DFT results

At the PET-OMat-S (machine-learned potential) level, ordered YSc2In0.5Ga0.5N4 [Fmm2] shows a polycrystalline shear wave velocity of 4.177 km/s and a θD from elastic constants of 595.4 K.